DFT results

With transition-state theory on HSE06-D3(BJ)//r2SCAN+rVV10, we obtain for the reaction N-H* + Ru(EtCp)2 → N-Ru(EtCp)* + EtCpH (Ru(EtCp)2 = bis(ethylcyclopentadienyl)ruthenium) on aminated monoclinic HfO2(001), with 3.8 bridging NH2 and 3.8 bridging OH per nm² (1.06 nm² cell, gas at 10 Pa) (remark: r2SCAN+rVV10 missed its lab check on sticking probabilities; crowded by its periodic images; the slab has a lower form; with estimated vibrations) a log10 of the net rate per site in s⁻¹, ignoring competing reactions (150 °C) of -17.2, a log10 of the net rate per site in s⁻¹, ignoring competing reactions (250 °C) of -14.0, a log10 of the net rate per site in s⁻¹, ignoring competing reactions (350 °C) of -11.9 and a log10 of the net rate per site in s⁻¹, ignoring competing reactions (450 °C) of -10.3.
Calculations on tricarbonyl(trimethylenemethane)ruthenium adsorbed on NH/TiN(111) (1 ML, adsorbed at the next-layer N sites) (0.93 nm² cell) with transition-state theory on optB88-vdW//r2SCAN+rVV10 (remark: not checked against measurements) yield a log10 of the rate constant of molecular desorption in s⁻¹ (150 °C) of 11.4 and a log10 of the rate constant of molecular desorption in s⁻¹ (250 °C) of 12.4.
Calculations on the reaction Mo(CO)6 → Mo(CO)5* + CO* on tungsten (110) surface with an ordered (2×1) oxygen adlayer in three-fold hollows at half-monolayer coverage (1.13 nm² cell) with r2SCAN+rVV10 yield a Bader charge of the reacting W atom at the transition state of 0.71 e, a Bader charge of the reacting Mo atom at the transition state of 1.37 e and a Bader charge of the reacting C atom at the transition state of -0.21 e.
With ωB97M-V//r2SCAN+rVV10, we obtain for the reaction Ru(tmm)(CO)3 → Ru(tmm)(CO)2* + CO (Ru(tmm)(CO)3 = tricarbonyl(trimethylenemethane)ruthenium) at a full inhibitor layer of (tert-butyl)(dimethylamino)dimethylsilane (bound by SiMe2(tBu)(NMe2) + H* → SiC6H15* + C2H7N; 0.7 per nm²) on methylated amorphous SiO2 (a model of SiOCH), with 2.8 Si-CH3 and 1.4 OH per nm² (1.45 nm² cell) (remark: not checked against measurements; a spectator ligand has slipped on or left its metal; from a constrained structure, not a true saddle; one patch of a glass that a learned potential made; the constraint may raise the top; the slab may have a lower form; the true top may be higher) a transition-state energy (relative to the separated reactants) of 1.52 eV, an activation barrier (from the adsorbed state) of 2.14 eV and a shift of the transition-state energy by the inhibitor (inhibited less uninhibited surface, each at its best site) of 0.40 eV.